Task: estimate the optB88-vdW//r2SCAN+rVV10 result for HfCl4 adsorbed on (101) surface of α-cristobalite SiO2 with 4.9 single Si-OH groups per nm² (1.63 nm² supercell) (remark: not checked against measurements).
Answer: adsorption energy for molecular (undissociated) adsorption, negative if favorable -1.13 eV

Q: What does r2SCAN molecular dynamics give for a recoiling Ge atom in SiGe in F-43m (bonded to 4 Si, 144-atom cell at 0 K, kicked along [0.32 -0.48 1], 26° from pointing at a bonded neighbour, on a line that passes 1.1 Å from the Si atom 2.2 Å ahead, one trajectory after a recoil of 17.2 eV)?
A: The potential energy relative to the perfect crystal at 668.33 fs is 10.10 eV and the potential energy relative to the perfect crystal at 996.23 fs is 9.10 eV.

Task: estimate the r2SCAN+rVV10 result for monoclinic P21/c Hf0.5Zr0.5O2 with 6.25% cation-site Ba doping and 3.12% of O sites vacant for charge compensation (σ = 0, single SQS configuration, Hf15Zr15Ba2O62).
Answer: crystal density 7.866 g/cm³ and effective polar phonon wavenumber 333 cm⁻¹

Task: estimate the LAK + Landauer transport result for the bcc Mo(110) / D022 Al3Ti(112) junction (listed from the bottom up, matched at 12:3 surface cells, strained by up to 0.8%, close-packed rows parallel) (remark: the same calculation in r2SCAN missed its lab check on sharp joins of pure metals; an idealized interface).
Answer: specific resistance 1.77 fΩ m², mean electron reflection probability for incidence from the lower Mo 71.8 %, ⟨R⟩ from the top Al3Ti side 39.3 % and Landauer conductance per unit cross-sectional area 0.3147 ×10¹⁵ S/m²

Q: What does scalar-relativistic Hartree-Fock give for the isolated neutral H–W diatomic system (lowest electronic state found, relative to the separated-atom limit) (remark: not checked against measurements)?
A: The E_int at R = 0.3 Å is 498.0 eV, the E_int at R = 0.35 Å is 342.5 eV and the E_int at R = 0.4 Å is 244.1 eV.

Q: What does ωB97M-V//ωB97X-D3(BJ) give for gaseous SiH2(NCMe) (name: (acetonitrile)dihydridosilicon)?
A: The E(cation, optimized) − E(cation, neutral geometry) is -0.55 eV.

Task: estimate the r2SCAN+rVV10//rev-vdW-DF2 result for *CH2CH + *O → *CH2C + *OH on Mo(110) (remark: the same calculation in rev-vdW-DF2 missed its lab check).
Answer: E_act vs. separately adsorbed reactants 1.56 eV

Task: estimate the LC-ωPBE-D3(BJ)/SMD//B3LYP-D4 result for the aqueous cleavage of the Si-O bond of Si(OH)-O at a corner of the prism Si6O9, on the edge between its two triangles, whose other corners bear H (a cluster model of SiO2) by H3PO4 (associative pathway, 3 additional explicit waters, etchant concentration 1 mol/L) (remark: this method missed its lab check; the change with temperature is unreliable).
Answer: log10 of the per-bond transition state theory rate in s⁻¹ at 80 °C in 1 M etchant -1.1 and log10 of the per-bond transition state theory rate in s⁻¹ at 160 °C in 1 M etchant -0.6

Q: What does transition-state theory on HSE06-D3(BJ)//r2SCAN+rVV10 give for the reaction PH3(g) → PH2* + H* (dissociative adsorption; PH2 goes to the Si atom and H to the P atom) at the two atoms of one dimer (bare Si and bare P) on clean Si(001)-(2×1) surface (2.36 nm² surface cell) (remark: r2SCAN+rVV10 missed its lab check on barriers; a lower path may exist; its electronic state is in doubt; the adsorbed state is at another site)?
A: The lg(k/s⁻¹), adsorbed state → TS, at 400 °C is 4.2, the lg(k/s⁻¹), adsorbed state → TS, at 600 °C is 6.1, the lg(k/s⁻¹), adsorbed state → TS, at 800 °C is 7.4 and the lg(k/s⁻¹), adsorbed state → TS, at 1000 °C is 8.2.

Q: What does HSE06 give for V_Si near the interface of SiO2 on the polar faces of 4H-SiC (3.8 Å deep in 4H-SiC from interface 2, SiO2 on the (000-1) C face, 4-fold C-coordinated site) (remark: one site in one model; this method missed its lab check)?
A: The isotropic C-13 hyperfine coupling of the atom with the most spin at charge state -3 is 135.7 MHz.

Task: estimate the rev-vdW-DF2 result for the band of the antisymmetric Hf-O stretch of O bonded to three Hf (mixed with the antisymmetric Hf-O stretch of O bonded to two Hf; one mode per cell) at the reacting site after the step O-H* + O-HfCl3* → (O)2HfCl2* + HCl (earlier: HfCl4 binds at O-H and loses Cl as HCl) on hydroxylated m-HfO2(-111) surface (OH coverage: 2.3 nm⁻² terminal, 2.3 nm⁻² bridging) (cell area 1.3 nm²) (remark: not checked against measurements; the product may have lower forms; less sure, as it couples to atoms that were held).
Answer: IR intensity per cell from the dynamic dipole normal to the surface 13 km/mol

Q: What does transition-state theory on r2SCAN+rVV10 give for triethylaluminium adsorbed on a full inhibitor layer of (dimethylamino)trimethylsilane (bound by SiMe3(NMe2) → SiC5H14N* + ½ H2; 2.0 per nm²) on clean W(110) surface (1.48 nm² surface unit cell, gas-phase pressure of 10 Pa) (remark: not checked against measurements; with estimated vibrations)?
A: The log10(equilibrium coverage) of the molecularly adsorbed species at 250 °C, as a fraction of sites and with reactions neglected is -7.8.

Q: What does HSE06-D3(BJ)//r2SCAN+rVV10 give for the reaction Y* + NH3(g) → Y(NH3)* at a top Y atom (originally bonded to 8 F) on YF3(010) (1.66 nm² cell) (remark: not checked against measurements)?
A: The reaction energy ΔE for taking up the ligand is -1.10 eV.

Q: What does rev-vdW-DF2//r2SCAN+rVV10 give for GaMe3 adsorbed on 4H-SiC(0001), with one H on each top Si atom (associative (non-dissociative) adsorption at 1.02 nm⁻²) (remark: not checked against measurements)?
A: The adsorption energy, negative when adsorption is favourable is -0.33 eV.

Q: What does DD-PBE0 give for amorphous indium zinc oxide (2:1 In:Zn) with one O replaced by N (at an O site with original bond lengths of 2.09, 2.22 and 2.25 Å (In–O) and 2.47 Å (Zn–O)) (remark: a learned potential made the glass; not checked against measurements, and a related check on crystals missed; a single hole may be bound too weakly; one site in one model; includes a lasting rearrangement of the glass)?
A: The effective U parameter (correlation energy) is -2.01 eV.

Task: estimate the HSE06 ΔSCF on r2SCAN geometries result for an In atom (with a share of the trapped electrons; neighbours O at 2.13, 2.16, 2.22 and 2.26 Å; nearest metal In at 2.80 Å; 2.09 Å from the defect) at an O vacancy holding one H (charge -1; as H on metal; the missing O was bonded to 2 In and 2 Ga; nearest metals Ga at 2.0 Å, In at 2.1 Å, In at 2.2 Å, Ga at 2.2 Å and In at 3.5 Å) in amorphous In-Ga-Zn oxide (In:Ga:Zn = 3:2:1) (remark: not checked against measurements; a learned potential made the glass; metals trap two of the electrons, and in HSE06 such forms are almost never as stable as charge +1; without the cell's charged background, about 0.2 eV higher per unit of positive charge).
Answer: ΔBE(In 3d) relative to the In mean in the defect-free film -0.53 eV